{"formula": "a single Au adatom at a close-packed step of Ta(110)", "xc": "transition-state theory on PBEsol", "remark": "the same calculation in r2SCAN+rVV10 missed its lab check on barriers; a lower route may have been missed", "hopping rate per path for step descent at 25 °C [s⁻¹]": 33000, "hopping rate per path for step descent at 100 °C [s⁻¹]": 1e+06, "hopping rate per path for step descent at 250 °C [s⁻¹]": 5.1e+07, "hopping rate per path for step descent at 400 °C [s⁻¹]": 4.5e+08}
{"formula": "a single Ni adatom at an A step (with a square microfacet) of Pd(111)", "xc": "transition-state theory on RPBE with PBEsol's prefactor", "remark": "the same calculation in r2SCAN+rVV10 missed its lab check on barriers; the slab's magnetism may be an artefact", "hopping rate per path for step descent at 25 °C [s⁻¹]": 710, "hopping rate per path for step descent at 100 °C [s⁻¹]": 61000, "hopping rate per path for step descent at 250 °C [s⁻¹]": 9.7e+06, "hopping rate per path for step descent at 400 °C [s⁻¹]": 1.6e+08}
{"formula": "a single Hf adatom at a B step (with a triangular microfacet) of Cu(111)", "xc": "transition-state theory on PBEsol with r2SCAN+rVV10's prefactor", "remark": "the same calculation in r2SCAN+rVV10 missed its lab check on barriers; the adatom is metastable, as it's lower once it enters or rearranges the surface", "hopping rate per path for step descent at 25 °C [s⁻¹]": 2.4e-08, "hopping rate per path for step descent at 100 °C [s⁻¹]": 0.00021, "hopping rate per path for step descent at 250 °C [s⁻¹]": 6.9, "hopping rate per path for step descent at 400 °C [s⁻¹]": 2200}
{"formula": "lone iridium adatom at a B step on Ir(111) whose edge has antimony in every second site", "xc": "transition-state theory on PBEsol with r2SCAN+rVV10's prefactor", "remark": "the same calculation in r2SCAN+rVV10 missed its lab check on barriers; the adatom is metastable, as it's lower once it enters or rearranges the surface; the added element's arrangement is assumed", "hopping rate per path for step descent at 25 °C [s⁻¹]": 1.9e-07}
{"formula": "a single Pd adatom at an A step (with a square microfacet) of Ru(0001)", "xc": "transition-state theory on RPBE with PBEsol's prefactor", "remark": "the same calculation in r2SCAN+rVV10 missed its lab check on barriers", "hopping rate per path for step descent at 25 °C [s⁻¹]": 450, "hopping rate per path for step descent at 100 °C [s⁻¹]": 39000, "hopping rate per path for step descent at 250 °C [s⁻¹]": 6.5e+06, "hopping rate per path for step descent at 400 °C [s⁻¹]": 1.1e+08}
{"formula": "single Rh adatom at a square-microfacet (A-type) step on the Au(111) surface", "xc": "transition-state theory on r2SCAN+rVV10", "remark": "this method missed its lab check on barriers; the adatom is metastable, as it's lower once it enters or rearranges the surface", "hopping rate per path for step descent at 25 °C [s⁻¹]": 1500, "hopping rate per path for step descent at 100 °C [s⁻¹]": 100000, "hopping rate per path for step descent at 250 °C [s⁻¹]": 1.3e+07, "hopping rate per path for step descent at 400 °C [s⁻¹]": 1.8e+08}
{"formula": "a single Co adatom at an A step (with a square microfacet) of Re(0001)", "xc": "transition-state theory on RPBE with r2SCAN+rVV10's prefactor", "remark": "the same calculation in r2SCAN+rVV10 missed its lab check on barriers; functionals disagree on its spin", "hopping rate per path for step descent at 25 °C [s⁻¹]": 90, "hopping rate per path for step descent at 100 °C [s⁻¹]": 13000, "hopping rate per path for step descent at 250 °C [s⁻¹]": 3.5e+06, "hopping rate per path for step descent at 400 °C [s⁻¹]": 7.9e+07}
{"formula": "single Ir adatom at a square-microfacet (A-type) step on the Pt(111) surface", "xc": "transition-state theory on PBEsol", "remark": "the same calculation in r2SCAN+rVV10 missed its lab check on barriers; functionals disagree on its spin", "hopping rate per path for step descent at 25 °C [s⁻¹]": 17, "hopping rate per path for step descent at 100 °C [s⁻¹]": 3000, "hopping rate per path for step descent at 250 °C [s⁻¹]": 1.1e+06, "hopping rate per path for step descent at 400 °C [s⁻¹]": 2.8e+07}
{"formula": "single Pd adatom at a square-microfacet (A-type) step on the Al(111) surface", "xc": "transition-state theory on r2SCAN+rVV10", "remark": "this method missed its lab check on barriers; the adatom is metastable, as it's lower once it enters or rearranges the surface", "hopping rate per path for step descent at 25 °C [s⁻¹]": 5.4, "hopping rate per path for step descent at 100 °C [s⁻¹]": 1200, "hopping rate per path for step descent at 250 °C [s⁻¹]": 590000, "hopping rate per path for step descent at 400 °C [s⁻¹]": 1.8e+07}
{"formula": "lone Pd adatom on stepped Rh(111) at the B step (triangular microfacet)", "xc": "transition-state theory on r2SCAN+rVV10 with PBEsol's prefactor", "remark": "this method missed its lab check on barriers; the slab's magnetism may be an artefact", "hopping rate per path for step descent at 25 °C [s⁻¹]": 89, "hopping rate per path for step descent at 100 °C [s⁻¹]": 10000, "hopping rate per path for step descent at 250 °C [s⁻¹]": 2.2e+06, "hopping rate per path for step descent at 400 °C [s⁻¹]": 4.4e+07}
{"formula": "a single Mn adatom at a close-packed step of Ni(100)", "xc": "transition-state theory on r2SCAN+rVV10 with RPBE's prefactor", "remark": "this method missed its lab check on barriers", "hopping rate per path for step descent at 25 °C [s⁻¹]": 3.9e-05, "hopping rate per path for step descent at 100 °C [s⁻¹]": 0.10, "hopping rate per path for step descent at 250 °C [s⁻¹]": 780, "hopping rate per path for step descent at 400 °C [s⁻¹]": 110000}
{"formula": "a single Pt adatom at an A step (with a square microfacet) of Co(0001)", "xc": "transition-state theory on RPBE", "remark": "the same calculation in r2SCAN+rVV10 missed its lab check on barriers", "hopping rate per path for step descent at 25 °C [s⁻¹]": 5.6, "hopping rate per path for step descent at 100 °C [s⁻¹]": 1100, "hopping rate per path for step descent at 250 °C [s⁻¹]": 490000, "hopping rate per path for step descent at 400 °C [s⁻¹]": 1.4e+07}
{"formula": "lone Pt adatom on stepped Mg(0001) at the B step (triangular microfacet)", "xc": "transition-state theory on PBEsol with r2SCAN+rVV10's prefactor", "remark": "the same calculation in r2SCAN+rVV10 missed its lab check on barriers; the adatom is metastable, as it's lower once it enters or rearranges the surface", "hopping rate per path for step descent at 25 °C [s⁻¹]": 1.2, "hopping rate per path for step descent at 100 °C [s⁻¹]": 340, "hopping rate per path for step descent at 250 °C [s⁻¹]": 200000, "hopping rate per path for step descent at 400 °C [s⁻¹]": 6.9e+06}